Simulation summary

Crystal	Space group	Case	Method	Remark	Result
MgPb2ZnSe4	P-42m	-	PET-OMat-S (machine-learned potential)	doubtful: the cell is unstable against strain in DFT	elastic constant C11 41.21 GPa; elastic constant C12 30.85 GPa; elastic constant C13 35.97 GPa; elastic constant C33 53.72 GPa; elastic constant C44 -13.95 GPa
ScInAl2N4	C2/m	-	HLE17	-	hole mass (harmonic mean over directions) 0.550 m_e
ordered Ge0.75Si0.25	No. 160	+2% isotropic strain within the (0001) plane	DFT (r2SCAN)	-	energy relative to the unstrained cell 9.693 meV/atom; mean in-plane stress, positive in tension 3.552 GPa
SnMnNa2Br6	No. 146	-	DFT (PBEsol)	-	volume 29.1 Å³ per atom
SnCuTi2	No. 123	-	SevenNet-l3i5 (machine-learned potential)	-	shear modulus (Hill average) 44.40 GPa; Young's modulus (Hill average) 117.8 GPa; elastic constant C11 139.1 GPa; elastic constant C12 86.17 GPa; elastic constant C13 102.4 GPa; elastic constant C33 174.2 GPa
ordered ScSe0.5S0.5	No. 166	-	optB88-vdW	-	formation energy -1.93 eV per atom
InAl2Y6Mg3	No. 71	shear strain of +3% between the [010] and [001] directions	PET-OMAD-S (machine-learned potential)	-	lowest optical phonon at the zone centre (negative if imaginary) 44.39 cm⁻¹
NaSrSeCl	R3m	-	MS2	-	theoretical smallest direct gap 3.261 eV
Al2BP3	P3m1	-0.5% biaxial strain in the (0001) plane	DFT (PBEsol)	-	volume 17.3 Å³ per atom
AlGaCaS4	No. 63	-	DFT (PBEsol)	without LO-TO splitting	highest zone-center phonon 460 cm⁻¹
ordered GaSe0.75S1.25	No. 1	-2.4% isotropic strain within the (001) plane	DFT (r2SCAN)	-	lowest optical phonon at the zone centre (negative if imaginary) 53.35 cm⁻¹; mean electronic relative permittivity 6.337; long-wavelength refractive index (mean over directions) 2.517
YTa2Ni2	I4/mmm	-	DFT (r2SCAN)	-	volume 17.9 Å³ per atom